{"compound": "RuAl (ruthenium monoaluminide)", "space_group": "Pm3̄m", "system": "Ti_Ru at the (110) APB, shift vector 1/2[11̄1], laterally offset from the ideal fault structure", "method": "RPBE on r²SCAN geometries", "remark": "not checked against measurements", "E_seg at the site nearest the fault plane, negative for binding [eV]": -0.047, "minimum segregation energy among sites near the fault, negative if attractive [eV]": -0.041}
{"compound": "W (110), bare", "system": "reaction EtSH → SEt* + H* (by S-H scission; EtSH = ethanethiol), in-plane cell area 1.13 nm², pressure of the gas 10 Pa", "method": "transition-state theory on optB88-vdW//r²SCAN+rVV10", "remark": "r2SCAN+rVV10 missed its lab check on sticking probabilities; an upper limit; no saddle was found", "log10 of the net rate per site in s⁻¹ at 150 °C, ignoring competing reactions": 4.5, "log10 of the net rate per site in s⁻¹ at 250 °C, ignoring competing reactions": 4.5, "log10 of the net rate per site in s⁻¹ at 350 °C, ignoring competing reactions": 4.4, "log10 of the net rate per site in s⁻¹ at 450 °C, ignoring competing reactions": 4.4}
{"compound": "zinc-blende Ge₀.₅Si₀.₅", "space_group": "F4̄3m", "system": "Ta-on-Si substitution, chemically ordered cell, 1E20 defects/cc, each of charge +1, Ta relaxes to a quasi-interstitial position next to its vacated site, carrier scattering of phonons omitted", "method": "HSE06 (partly with r²SCAN force constants) + T-matrix and Boltzmann transport", "remark": "the same calculation in r2SCAN missed its lab check on dopants that give free carriers; from a small supercell, whose images affect the defect strongly; the real, disordered material conducts heat much less well", "LTC at 300 K with the defect modelled solely by its mass difference ΔM [W m-1 K-1]": 45.7, "lattice thermal conductivity at 300 K with defect scattering from force-constant changes only [W m-1 K-1]": 41.9}
{"compound": "bare (0001)-oriented ruthenium surface", "system": "S atom (in CH3O2S; bonded to 2 O and C, and to Ru of the surface) of reacted MeSO3H (split into CH3O2S (on Ru) and OH (on Ru)), adsorbed at a surface density of 0.99 × 10¹⁴ per cm²", "method": "RPBE ΔSCF on r²SCAN+rVV10 geometries", "remark": "not checked against measurements; other products may be lower", "core-level S 2p3/2 binding-energy shift (relative to S bonded to 3 O and C in gaseous MeSO3H, after adding the adsorbate-free surface's work function) [eV]": -3.52}
{"compound": "Ta", "space_group": "Im-3m", "system": "free-standing 1.24 nm diameter [111] nanowire, 19 atoms per repeat", "method": "r2SCAN", "remark": "magnetic here, unlike the bulk, perhaps spuriously; functionals differ widely on its moments", "highest atom-resolved magnetic moment [Bohr magnetons]": 0.30, "minimum local magnetic moment (negative if antiparallel to the largest) [Bohr magnetons]": -0.28, "sum of local magnetic moments per 19-atom cell [Bohr magnetons]": 0.24}
{"compound": "NiAl (nickel monoaluminide)", "space_group": "Pm3̄m", "system": "Ge in solid solution, chemical-potential range limited by precipitation of the pure elements or by vacancies forming spontaneously, without other compounds as competing phases", "method": "r2SCAN", "remark": "this method missed its lab check; this route is in doubt", "activation energy for Ni-vacancy-mediated diffusion at equilibrium under Ni-rich conditions, referenced to the most stable site [eV]": 6.34, "Ni-rich equilibrium activation enthalpy of diffusion via V_Al, with its most stable site as the zero of energy [eV]": 2.82, "Al-rich equilibrium activation enthalpy of diffusion via V_Ni, with its most stable site as the zero of energy [eV]": 3.17, "activation energy for Al-vacancy-mediated diffusion at equilibrium under Al-rich conditions, referenced to the most stable site [eV]": 3.88}
{"compound": "otherwise H-covered Si(001)-2×1, strained by −3.0% in its plane", "system": "reaction Cl* + H* → HCl(g) (recombinative desorption) at the two atoms of one dimer (Si-Cl and Si-H), 2.22 nm² cell", "method": "ωB97M-V//r²SCAN+rVV10", "remark": "not checked against measurements", "reaction energy including product desorption [eV]": 3.14, "pre-desorption reaction energy (to adsorbed products) [eV]": 2.79, "energy cost of desorbing the gaseous product from the surface [eV]": 0.35}
{"compound": "Pd₂Si (dipalladium silicide)", "space_group": "P6̄2m", "system": "isolated [0001] nanowire with a diameter of 0.96 nm, made, 18 atoms per unit cell, composition Pd₁₂Si₆", "method": "PBEsol on rescaled r²SCAN geometries", "remark": "this method missed its lab check on elements' work functions", "work function Φ [eV]": 4.57}
{"compound": "monoclinic zirconium(IV) oxide", "system": "N-on-O substitution adjacent to an O vacancy, charge 0, spin 1/2, on the O site with 4 Zr at a mean 2.21 Å and the O site with 3 Zr at a mean 2.09 Å, about C1 symmetry, nucleus: Zr with 7 O at 2.06 to 2.28 Å, 3.39 Å from the atom with the most spin", "method": "PBEsol on HSE06 geometries", "remark": "hardly checked against measurements for such a metal; the orbital term is left out, and may be large; the isotropic part lacks core polarization", "axial hyperfine parameter b of ⁹¹Zr (defined by A∥ = a + 2b) [MHz]": -0.43}
{"compound": "gas-phase dissociative ionization e⁻ + Hguan → (CH3)2CHNHC(N(CH3)2)NC(CH3)2 + H⁺ + 2 e⁻", "system": "parent molecule: N,N'-diisopropyl-N'',N''-dimethylguanidine", "method": "PBE0-D3(BJ)//ωB97X-D3(BJ)", "0 K thermochemical threshold energy [eV]": 17.16}
{"compound": "Si-doped monoclinic Hf₀.₅Zr₀.₅O₂ (P21/c) with 6.25% of cation sites substituted", "system": "εxx = εyy = +3% referred to the polar phase's (111) plane, this phase's own lowest-energy orientation, one SQS realization, Hf₁₅Zr₁₅Si₂O₆₄", "method": "PBEsol", "remark": "not checked against measurements", "orientationally averaged static dielectric constant, clamped cell": 20.8, "out-of-plane static permittivity at fixed strain, long axis about 55° and twofold axis about 55° from the film normal, with the normal inside the obtuse monoclinic angle": 20.6, "one third of the trace of the optical dielectric tensor": 5.16, "lowest principal static κ at fixed strain": 16.8, "intermediate principal static dielectric constant at constant strain": 22.0, "largest principal low-frequency dielectric constant, clamped (fixed strain)": 23.6}
{"compound": "Ir_2 on clean TiC(100)", "method": "r²SCAN+rVV10", "remark": "this method missed its lab check; reactions weren't searched for, so a lower one may exist", "energy of the surface-bond-breaking configuration relative to the lowest-energy intact configuration [eV]": 0.13}
{"compound": "zinc-blende GaSb", "space_group": "F-43m", "system": "interstitial Ti, with the pure elements as reservoirs", "method": "r²SCAN+rVV10 with HSE06 band edges", "remark": "an unsure finite-size correction; a lower state may be missing; not checked against measurements", "formation energy with the Fermi level at midgap [eV]": 1.07, "equilibrium charge state for a mid-gap Fermi level [e]": 1}
{"compound": "free-standing 2H-MoSe₂ monolayer with Hf at the Mo site", "method": "rev-vdW-DF2", "remark": "a lower bound, as the guest's own compounds aren't counted; not checked against measurements", "Mo-rich formation energy for charge state q = 0, with hafnium supplied from its hcp metal [eV]": -0.33, "Se-rich formation energy for charge state q = 0, with hafnium supplied from its hcp metal [eV]": -2.17}
{"compound": "amorphous Si3N4 with 4.3 NH2 and 4.3 NH per nm²", "system": "reaction N-H* + Hf(NMe2)4 → N-Hf(NMe2)3* + HNMe2 (first ligand exchange), periodic surface cell, 1.16 nm²", "method": "rev-vdW-DF2//r²SCAN+rVV10", "remark": "not checked against measurements; one patch of a glass that a learned potential made", "reaction energy from separated reactants to separated products, best site found [eV]": -0.98}
{"compound": "amorphous In-Ga-Zn-O (In:Ga:Zn = 1:3:2)", "system": "Ga atom (neighbours O at 1.80, 1.84, 1.86 and 1.87 Å; nearest metal Zn at 2.92 Å; 2.35 Å from the defect) at interstitial H (charge +1; as a hydroxyl; nearest metals Ga at 2.3 Å, Zn at 2.7 Å, In at 2.7 Å, Ga at 2.9 Å and In at 2.9 Å)", "method": "r2SCAN", "remark": "such values missed their lab check; a learned potential made the glass", "NQCC C_Q for Ga-71 [MHz]": -17.0, "quadrupolar asymmetry parameter ηQ": 0.32}
{"compound": "benzene adsorbed on fluorinated α-Al2O3(0001), with 15.3 bridging F per nm²", "system": "molecularly adsorbed at 0.73 per nm²", "method": "RPBE-D3//r²SCAN+rVV10", "remark": "not checked against measurements", "binding energy to the surface (negative if bound) [eV]": -0.35}
{"compound": "cubic scandium sesquioxide", "system": "oxygen–scandium divacancy, charge state -1, at the Sc site coordinated by 6 O at 2.08–2.16 Å", "method": "r2SCAN", "Bader partial charge q on one oxygen atom lying 3.3 Å from the defect center [e]": -1.32, "Bader partial charge q on one scandium atom lying 3.4 Å from the defect center [e]": 2.07, "Bader partial charge q on one oxygen atom lying 3.4 Å from the defect center [e]": -1.41, "Bader partial charge q on one scandium atom lying 3.5 Å from the defect center [e]": 2.07, "Bader partial charge q on one oxygen atom lying 3.5 Å from the defect center [e]": -1.41, "average Bader charge of 2 Sc atoms 3.8 Å from the defect center [e]": 2.06}
{"compound": "Zr on W's site beside O on Se's site in free-standing monolayer 2H-WSe2", "method": "dielectric-dependent range-separated hybrid r²SCAN", "remark": "such values missed their lab check", "(0/−1) acceptor level above the valence band [eV]": 0.97, "(0/−1) acceptor level below the conduction band [eV]": 1.61, "(0/-1) charge transition level relative to the vacuum level [eV]": -4.80, "(−1/−2) double acceptor level above the valence band [eV]": 1.95, "(−1/−2) double acceptor level below the conduction band [eV]": 0.63, "(-1/-2) charge transition level relative to the vacuum level [eV]": -3.82}
{"compound": "gaseous SnMeCl3", "system": "name: trichloro(methyl)tin", "method": "binary-encounter-Bethe (BEB) theory on Hartree-Fock orbitals with an ωB97M-V threshold", "remark": "not checked against measurements", "electron-impact TICS at 100 eV [Å²]": 14.4, "electron-impact TICS at 200 eV [Å²]": 11.1, "electron-impact TICS at 500 eV [Å²]": 6.34, "electron-impact TICS at 1000 eV [Å²]": 3.80}
{"compound": "loss of PH₃ from W(CO)₄(PH₃) to give W(CO)₄ in the gas phase", "method": "r²SCAN-D4//ωB97X-D3(BJ)", "remark": "not checked against measurements", "bond dissociation energy at 0 K [eV]": 1.62}
{"compound": "reaction MoI* + H* → Mo* + HI* on Mo/N-terminated β-Mo2N(001)", "method": "r²SCAN+rVV10//rev-vdW-DF2", "remark": "the same calculation in rev-vdW-DF2 missed its lab check; only an estimate, as no saddle converged; the top lies below the separated reactants or products", "barrier height from the separately adsorbed reactants [eV]": 2.34}
{"compound": "native oxide of Co metal (wurtzite CoO(0001) model, 5.7 bridging OH groups per nm²)", "system": "reaction O-H* + MoO2Cl2 → O-MoO2Cl* + HCl, simulation cell cross-section 1.40 nm²", "method": "optB88-vdW//r²SCAN+rVV10", "remark": "r2SCAN+rVV10 missed its lab check on barriers; a lower path may exist; a structure isn't fully relaxed; includes a rearrangement of the surface; other bonds change too; this method nearly closes the oxide's gap", "reaction barrier from the adsorbed state [eV]": 1.41}
{"compound": "gas-phase reaction LaCp2Et → LaCp2 + Et", "method": "r²SCAN-D4//PBE0-D3(BJ)", "remark": "not checked against measurements", "ΔH_diss(298 K) of the bond [kJ/mol]": 231.3}